Simulation summary

| Crystal | Symmetry | System | Method | Remark | Result |
|---|---|---|---|---|---|
| beta-trisilicon tetranitride | - | nitrogen antisite on the silicon site, spin-polarized, total moment 1 μB at charge state 0 and 0 μB at charge state -1, not the lowest-energy structure but a metastable one at charge state -1 | DD-r2SCAN | such values missed their lab check | vertical luminescence energy for conduction-band electron capture, initial defect charge 0 3.36 eV; optical ionization energy (vertical) for electron detrapping from charge -1 4.83 eV; vertical transition energy for radiative hole capture, initial charge state -1 2.12 eV; optical ionization energy (vertical) for hole detrapping from charge 0 3.59 eV |
| diamond cubic elemental silicon | - | substitutional titanium impurity, total magnetic moment 0 μB for q = 0 and 1 μB for q = -1 | HSE06 hybrid DFT | such energies were too low in their lab check | vertical luminescence energy for conduction-band electron capture, initial defect charge 0 0.16 eV; optical ionization energy (vertical) for electron detrapping from charge -1 0.22 eV; vertical transition energy for radiative hole capture, initial charge state -1 0.92 eV; optical ionization energy (vertical) for hole detrapping from charge 0 0.98 eV |
| alpha-quartz silicon(IV) oxide | - | cadmium at the silicon position, spin-polarized, total moment 4 μB at charge state +2 and 3 μB at charge state +1, not the lowest-energy structure but a metastable one at charge state +1 | HSE06 hybrid DFT | the same atoms are lower as another defect; the spin is unsure; such energies were too low in their lab check | vertical luminescence energy for conduction-band electron capture, initial defect charge +2 6.61 eV; optical ionization energy (vertical) for hole detrapping from charge +2 1.22 eV |
| monoclinic hafnium(IV) oxide | No. 14 | nitrogen interstitial, total magnetic moment 1 μB for q = -2 and 0 μB for q = -3 | HISS | one charge is never the lowest (negative U); the same atoms are lower as another defect; such values missed their lab check | vertical luminescence energy for conduction-band electron capture, initial defect charge -2 0.89 eV; optical ionization energy (vertical) for electron detrapping from charge -3 4.83 eV |
| C (carbon) | No. 227 | carbon vacancy, spin-polarized, total moment 2 μB at charge state 0 and 3 μB at charge state -1, not the lowest-energy structure but a metastable one at charge state 0 | DD-r2SCAN | such values missed their lab check | vertical luminescence energy for conduction-band electron capture, initial defect charge 0 3.22 eV; optical ionization energy (vertical) for electron detrapping from charge -1 3.45 eV; vertical transition energy for radiative hole capture, initial charge state -1 2.14 eV; optical ionization energy (vertical) for hole detrapping from charge 0 2.36 eV |
| wurtzite gallium mononitride | No. 186 | defect pair of tin at the gallium position and a gallium vacancy, total magnetic moment 1 μB for q = -1 and 0 μB for q = -2 | DD-r2SCAN | such values missed their lab check | vertical luminescence energy for conduction-band electron capture, initial defect charge -1 0.80 eV; optical ionization energy (vertical) for electron detrapping from charge -2 2.09 eV; vertical transition energy for radiative hole capture, initial charge state -2 1.60 eV; optical ionization energy (vertical) for hole detrapping from charge -1 2.89 eV |
| InGaZnO4 (indium gallium zinc oxide) | No. 10 | defect pair of a zinc vacancy and a hydrogen interstitial, ordered cation arrangement, net magnetization 1 μB (q = 0), 0 μB (q = -1) | HISS | one charge is never the lowest (negative U); such values missed their lab check | vertical luminescence energy for conduction-band electron capture, initial defect charge 0 1.05 eV; optical ionization energy (vertical) for hole detrapping from charge 0 2.99 eV |
| α-Al2O3 | R-3c | interstitial Au, net spin 0 μB at charge +3 and 1 μB at charge +2, in a metastable form at charge +2 | r2SCAN meta-GGA | the same atoms are lower as another defect; such energies were too low in their lab check | vertical luminescence energy for conduction-band electron capture, initial defect charge +3 4.64 eV; optical ionization energy (vertical) for electron detrapping from charge +2 6.78 eV; vertical transition energy for radiative hole capture, initial charge state +2 0.37 eV; optical ionization energy (vertical) for hole detrapping from charge +3 2.51 eV |